{"formula": "trigonal RhRuCs2H6", "sg": "P-3m1", "xc": "DFT-r2SCAN", "QTAIM atomic charge q(H) [e]": -0.33}